Simulation summary

free-standing (101) slab of tetragonal (P42/nmc) HfO2 with 6 cation layers, indexed on a 3.6 × 3.6 × 5.2 Å cell, with 2 H2O taken up on each face, doped with 2 N for O and 1 O vacancy per 45 Å² cell, dopants in the middle layers | one-shot HSE06 on r2SCAN+rVV10 orbitals and geometries (remark: not checked against measurements) | dopant solution energy referenced to NH3 (taken up) and H2O (released): 2.315 eV per N
amorphous InZnO_x (In/Zn = 1/1), O atom (bonded to 1 In and 3 Zn; 2.93 Å from the defect) at an O vacancy holding one H (charge +1; as H on metal; the missing O was bonded to 1 In and 3 Zn; nearest metals Zn at 2.0 Å, In at 2.2 Å, Zn at 2.3 Å, In at 3.0 Å and Zn at 3.1 Å) | r2SCAN meta-GGA (remark: not checked against measurements; a learned potential made the glass; includes a lasting rearrangement of the glass; without the cell's charged background, about 0.2 eV higher per unit of positive charge; with the core hole its sign may differ) | initial-state contribution to the O 1s binding energy shift from the average over O atoms in the defect-free film: -0.09 eV | initial-state chemical shift of the O 1s XPS binding energy from the same atom's defect-free value: 0.09 eV
SiMe3Cl adsorbed on bare anatase TiO2(001), intact molecule, surface coverage 0.78 nm^-2 | ωB97M-V//r2SCAN+rVV10 (remark: not checked against measurements; the real surface's reconstruction is left out; the surface is metastable, as it has a lower form; at best metastable, as a reacted form is lower in r2SCAN+rVV10) | adsorption energy, negative when adsorption is favourable: -0.77 eV
loss of the cyclo-CCHCHCHCH ligand from Rh(cyclo-CCHCHCHCH)(C2H4)2* to the Rh(100) surface, leaving Rh(C2H4)2* | harmonic transition-state theory on r2SCAN+rVV10//rev-vdW-DF2 (remark: the same calculation in rev-vdW-DF2 missed its lab check on barriers; the saddle has no imaginary mode on a rigid slab) | log₁₀(k_−1/s⁻¹), reverse step, per site with θ = 1 for each reacting adsorbate, T = 300 °C: 8.8
gas-phase reaction Hf(N(CH3)2)3Cp + HOSiH2OSiH2OH → Hf(OSiH2OSiH2OH)(N(CH3)2)2Cp + HN(CH3)2, path: direct proton transfer from the second OH; second reactant: a molecular model of a pair of neighbouring silanols; surface modeled: silica | transition-state theory with Eckart tunneling on r2SCAN-D4//ωB97X-D3(BJ) (remark: not checked against measurements; overstated, as the saddle lies below the reactants) | log10 rate constant (cm3 molecule-1 s-1, 100 °C, high-P limit): -11.4 | log10 rate constant (cm3 molecule-1 s-1, 200 °C, high-P limit): -12.9 | log10 rate constant (cm3 molecule-1 s-1, 300 °C, high-P limit): -13.8 | log10 rate constant (cm3 molecule-1 s-1, 400 °C, high-P limit): -14.5
amorphous In-Ga-Zn oxide (In:Ga:Zn = 1:3:6), O atom (bonded to 1 Ga and 3 Zn; 3.21 Å from the defect) at an O vacancy (charge 0; the missing O was bonded to 1 Ga and 3 Zn; nearest metals Ga at 1.6 Å, Zn at 1.6 Å, Zn at 2.1 Å, Zn at 2.4 Å and Ga at 3.4 Å) | HSE06 on r2SCAN geometries (remark: such values missed their lab check; a learned potential made the glass) | NQCC C_Q for ¹⁷O: 2.78 MHz
β-trisilicon tetranitride in No. 176, H–O defect pair (H_i–O_N), on N bonded to 3 Si at 1.74 Å on average, magnetization 0 μB per cell at charge -2 and 1 μB per cell at charge -3, not the lowest-energy form at charge -2 | r2SCAN meta-GGA (remark: it has rearranged away from the named sites; one charge is never the lowest (negative U); the pair isn't bound at some charges; from an extrapolated curve; such barriers missed their lab check, and real ones can be far lower) | Marcus-theory energy barrier to electron capture, initial charge -2: 0.23 eV
antiferrodistortive strontium titanium trioxide, substitutional Co impurity at the Ti site, q = -2, S = 3/2, approximately Ci symmetry | r2SCAN on HSE06 geometries (remark: some of the distortion may be the host's own) | spin population summed over all Co atoms: 2.68 electrons | spin population summed over all O atoms: 0.31 electrons | spin population summed over all Sr atoms: -0.01 electrons | spin population summed over all Ti atoms: 0.02 electrons
amorphous InZnO_x (In/Zn = 2/1), O atom (neighbours Zn at 2.03 Å (which has 4 O), In at 2.14 Å (5 O), In at 2.25 Å (6 O), In at 2.29 Å (6 O); 2.67 Å from the defect) at an O vacancy (charge 0; the missing O was bonded to 3 In and 1 Zn; nearest metals In at 1.7 Å, In at 2.2 Å, Zn at 2.3 Å, In at 2.7 Å and Zn at 3.4 Å) | LAK ΔSCF on r2SCAN geometries (remark: not checked against measurements; a learned potential made the glass; it may ionize in a larger cell) | O 1s XPS binding energy shift vs. the mean over O atoms in the defect-free film: 0.09 eV
monoclinic P21/c HfO2 co-doped with Si (3.12%) and Ce (3.12%) on the cation sublattice, relaxed lattice parameters and positions (zero stress), one Hf30SiCeO64 SQS, no configurational averaging | DFT-LDA (remark: not checked against measurements) | calculated energy gap (counting any defect levels): 2.2 eV
monoclinic zirconium(IV) oxide in No. 14, Sc–Cl defect pair (Sc_Zr–Cl_O), charge -1, spin 1/2, on the O site with 3 Zr at a mean 2.09 Å, about C1 symmetry, nucleus: Zr with 7 O at 2.05 to 2.30 Å, 3.29 Å from the atom with the most spin | DD-PBE0 on HSE06 geometries | integrated spin magnetization in the atom's Voronoi volume: 0.027 electrons
amorphous In-Zn oxide (In:Zn = 1:2), O atom (neighbours Zn at 1.86 Å (which has 3 O), Zn at 1.90 Å (4 O), Zn at 1.94 Å (4 O); 3.28 Å from the defect) at an O vacancy (charge 0; the missing O was bonded to 1 In and 3 Zn; nearest metals In at 1.3 Å, Zn at 1.7 Å, Zn at 2.4 Å, Zn at 2.6 Å and Zn at 3.5 Å), 1 eV broadening, energy scale calibrated to ZnO's measured peak | r2SCAN with a full core hole (remark: not checked against measurements; a learned potential made the glass) | O K-edge absorption cross section at the 1st of 3 peaks: 1.04 Mb | X-ray absorption cross-section σ at the 2nd of 3 O K-edge peaks: 0.43 Mb | peak absorption cross section σ_peak at the oxygen K edge (3rd peak out of 3): 0.39 Mb
amorphous form of Ga2O3, O atom (bonded to 3 Ga at 1.85 to 1.90 Å), quenched sample no. 5, free of defects | r2SCAN with semicore states (remark: such values missed their lab check; a learned potential made the glass) | NQCC C_Q for ¹⁷O: 6.18 MHz
α-cristobalite SiO2(101) with 4.9 single silanols per nm², band of the rock of CH3 bonded to Si (the highest in wavenumber of 3 such; 3 modes per cell) at the reacting site before the step O-SiMe3* + Sn(NMe2)4 → O-Sn(NMe2)3* + SiMe3(NMe2) (earlier: SiMe3(NMe2) binds at O-H and loses NMe2 as HNMe2), 1.6 nm² cell | r2SCAN+rVV10 (remark: such values missed their lab check in r2SCAN+rVV10) | position of the band's lowest-lying mode in the harmonic approximation: 852 cm⁻¹ | harmonic wavenumber of the highest mode in the band: 875 cm⁻¹ | harmonic wavenumber ν̃ probed by a surface-normal electric field: 874 cm⁻¹ | IR frequency in the harmonic approximation, with the E-field along the surface: 856 cm⁻¹
amorphous In-Ga-Zn-O (In:Ga:Zn = 2:1:3), Zn atom (bonded to 4 O at 1.93 to 2.03 Å), quenched sample no. 5, free of defects | LAK on r2SCAN geometries (remark: such values missed their lab check; a learned potential made the glass) | ⁶⁷Zn quadrupolar coupling constant C_Q: 15.4 MHz
gaseous Zr(vinyl)(NMe2)3, name: tris(dimethylamido)(vinyl)zirconium | G0W0@ωB97X-D3(BJ)//ωB97X-D3(BJ) (remark: not checked against measurements) | electron binding energy of occupied level 1, numbered downward from the highest with degenerate levels taken together: 8.1 eV | electron binding energy of occupied level 2, numbered downward from the highest with degenerate levels taken together: 8.3 eV | electron binding energy of occupied level 3, numbered downward from the highest with degenerate levels taken together: 9.1 eV | electron binding energy of occupied level 4, numbered downward from the highest with degenerate levels taken together: 9.4 eV | electron binding energy of occupied level 5, numbered downward from the highest with degenerate levels taken together: 10.9 eV | electron binding energy of occupied level 6, numbered downward from the highest with degenerate levels taken together: 11.1 eV
W2N (ditungsten nitride) in No. 141, substitutional Ca impurity at the W site | optB86b-vdW on r2SCAN geometries (remark: not checked against measurements; the host's order may not be its lowest) | heat of solution of calcium (references: bulk Ca and bulk W): -0.71 eV
polar orthorhombic HfO2 (space group 29) with a cation-site Sn fraction of 6.25%, ε = 0% (biaxial), (001) film, Hf30Sn2O64 SQS supercell, uniform P reversal along the tetragonal-mediated path | DFT (PBEsol) (remark: not checked against measurements) | polarisation switching barrier: 78.3 meV per formula unit | energy difference between the reversed and initial states at fixed dopant positions: 0.6 meV per formula unit | half of the polarisation reversal 2P_s along the c-axis: 52.8 μC cm⁻²
clean bixbyite-type In2O3(111), etch step (*Cl)2(*O)2(*OH)InCl → the surface without it + InCl3(g) (InCl3 leaving; once the site has reacted with 3 HCl), in-plane cell area of 1.78 nm² | r2SCAN+rVV10 (remark: other bonds change too) | zero point correction to the reaction energy (separated products): -0.02 eV
cubic yttrium sesquioxide in No. 206, substitutional Cl impurity at the O site, charge 0, spin 1/2, about C1 symmetry, nucleus: O with 4 Y at 2.22 to 2.30 Å, 4.24 Å from the atom with the most spin | PBEsol on HSE06 geometries | ¹⁷O A_iso: -10.2 MHz | axial component of the ¹⁷O hyperfine tensor, (A∥ − A_iso)/2: -1.74 MHz | e²qQ/h for ¹⁷O: -0.62 MHz | integrated spin magnetization in the atom's Voronoi volume: 0.039 electrons
a 4-atom Pd cluster on bare NiAl(110), lowest form found, unreacted with the surface | RPBE (remark: the same calculation in r2SCAN+rVV10 missed its lab check; a larger cell may hold a lower, longer shape; this method wrongly makes the bulk metal magnetic) | energy per atom above the bulk-metal reference: -0.18 eV
shorted parallel-plate capacitor made of (0001)-oriented WZ Al0.67Sc0.33N and (111)-oriented, titanium-terminated TiN electrodes, 8 cation planes thick, ordered alloy with zigzag chains of the rarer cation, rock-salt TiN strained to fit the film, single domain, with Ga in place of all the outermost cations at its top interface, polarized away from the top interface, at the interface that the polarization points away from | r2SCAN+rVV10 (remark: not checked against measurements; the electrode is strained by up to 5.6%; an interface reacted) | vertical distance between the outermost film cations and the electrode's surface plane: 2.36 Å | buckling of the interfacial electrode plane: 0.07 Å | areal Bader charge density of the nearer half of the electrode: 9.40 e/nm² | average net Bader charge of the outermost N in the film: -1.69 e | largest outward offset of the film's N from its terminal cation layer: 0.92 Å
substitutional Al on the Si site with added H near the SiO2/4H-SiC{0001} interface, d = 0.6 Å into 4H-SiC, interface 1: SiO2/Si-face 4H-SiC(0001) | r2SCAN meta-GGA (remark: one site in one model; its depth differs with its charge; not checked against measurements) | energy of the passivation reaction with atoms taken from or returned to H2 molecules, for a Fermi level in the middle of the 4H-SiC band gap (negative when exothermic): -0.09 eV
4H-carborundum in No. 186, interstitial Fe, 4H polytype, charge +2, atom: Fe with 6 Si at 2.11 to 2.62 Å and 6 C at 2.13 to 2.18 Å, part of the defect | r2SCAN meta-GGA | Fe Bader charge q (ground state): 0.39 e